Compound & Space group & System & Method & Remark & Result \\
\hline
Y$_2$TeSe$_2$ & Immm & Te self-interstitial (Te$_{\mathrm{i}}$) & r²SCAN+rVV10 with HSE06 band edges & further charges may be stable & transition level (4+/+) above E$_v$ 0.09 eV; transition level (4+/+) below E$_c$ 2.04 eV; donor level (+/0) above E$_v$ 0.10 eV; donor level (+/0) below E$_c$ 2.04 eV; double acceptor level (-/2-) above E$_v$ 2.12 eV; double acceptor level (-/2-) below E$_c$ 0.02 eV \\
ordered Sc$_2$Se$_{0.5}$S$_{2.5}$ & C2/m & - & r2SCAN & - & first-neighbor distance r(Sc–S) 2.46 Å; first-neighbor distance r(Sc–Se) 2.77 Å \\
romarchite (tin monoxide) & - & substitutional Ga on the Sn site (Ga$_{\mathrm{Sn}}$) & HSE06 & - & donor level (+/0) above E$_v$ 0.16 eV; donor level (+/0) below E$_c$ 0.45 eV; acceptor level (0/-) above E$_v$ 0.23 eV; acceptor level (0/-) below E$_c$ 0.39 eV \\
Ruddlesden-Popper Al$_2$La$_2$SrO$_7$ & - & O-site vacancy (V$_{\mathrm{O}}$), 2b site (0, 0, 0.5) & r²SCAN with HSE06 band edges & further charges may be stable & ZPL for capture of a valence-band hole (initial charge state +1) 3.64 eV; structural relaxation energy after a defect of charge +1 captures a hole 1.25 eV; ⟨ħω⟩ (h⁺ capture, initial q = +1) 62 meV; lower bound to the Huang-Rhys S factor for hole capture at a centre in charge state +1 20.0; classical activation energy for non-radiative capture of a hole by the defect with charge +1 1.15 eV; luminescence peak if a centre of charge +1 captures a hole radiatively 2.39 eV \\